Calculated properties

formula	space group	system	functional	result
GeNbTe	P4/nmm	-	r2SCAN+rVV10	imaginary part of the interband dielectric function at 0.5 eV 23; imaginary part of the interband dielectric function at 0.75 eV 13; imaginary part of the interband dielectric function at 1 eV 8.1; imaginary part of the interband dielectric function at 1.25 eV 6.4; imaginary part of the interband dielectric function at 1.5 eV 7.4; imaginary part of the interband dielectric function at 2 eV 11
FeBe₁₂	#139	-	DFT (r2SCAN)	electronic DOS at the Fermi energy 0.20 per eV per atom
SrAlSi	#109	-	DFT (r2SCAN)	imaginary part of the interband dielectric function at 0.5 eV 15; imaginary part of the interband dielectric function at 0.75 eV 6.7; imaginary part of the interband dielectric function at 1 eV 12; imaginary part of the interband dielectric function at 1.25 eV 14; imaginary part of the interband dielectric function at 1.5 eV 12; imaginary part of the interband dielectric function at 2 eV 10
YAlSn₂	#123	119Sn Mössbauer parameters	DFT (r2SCAN)	Sn isomer shift δ (vs. CaSnO₃ or SnO₂) 2.32 mm/s; quadrupole splitting (QS) at the Sn site -1.43 mm/s; tin electric field gradient (Vzz) 16.7 ×10²¹ V/m²; asymmetry parameter of the electric field gradient at Sn 0.46
SiTe2	P21/c	-	r2SCAN+rVV10	me* 1.40 m_e
Ca₄Fe₃CrO₁₀	#14	-	r2SCAN+U	11 component of the elastic stiffness tensor in Voigt notation 234 GPa; 12 component of the elastic stiffness tensor in Voigt notation 98.7 GPa; 13 component of the elastic stiffness tensor in Voigt notation 111 GPa; 22 component of the elastic stiffness tensor in Voigt notation 211 GPa; 23 component of the elastic stiffness tensor in Voigt notation 93.4 GPa; 33 component of the elastic stiffness tensor in Voigt notation 217 GPa
Ba₆Bi₂ON	#225	-	r2SCAN+rVV10	formation enthalpy -1.4 eV per atom
ordered Mg₂.₅Zn₀.₅Sn₂	#123	-	DFT (r2SCAN)	unscreened Drude plasma energy 9.56 eV; lowest principal unscreened plasma frequency 8.51 eV; first (lowest) plasmon energy 13.01 eV; −ε′/ε″ (633 nm) 2.0; solar absorptance at zero transmittance 13 %; T_vis of a 10 nm film 28 %
Rb₂CrCl₄F₂	#69	-	r2SCAN+U+rVV10	VB1–VB2 splitting in the spin channel of the VBM 0.31 eV
tin disulfide	#72	119Sn Mössbauer parameters	r2SCAN+rVV10	Sn isomer shift δ (vs. CaSnO₃ or SnO₂) 1.35 mm/s; quadrupole splitting (QS) at the Sn site 0.61 mm/s; tin electric field gradient (Vzz) -6.69 ×10²¹ V/m²; asymmetry parameter of the electric field gradient at Sn 0.82
AgInGa2	C2/m	-	DFT (r2SCAN)	n(Ga 4s) per atom summed over filled states 1.3; mean energy of the filled gallium 4s states measured from the Fermi level -5.79 eV; n(Ga 4p) per atom summed over filled states 2.0; mean energy of the filled gallium 4p states measured from the Fermi level -3.58 eV
cubic perovskite RbPaO₃	-	-	DFT (r2SCAN)	average Bader charge of Rb 0.84 e; average Bader charge of Pa 2.96 e; average Bader charge of O -1.27 e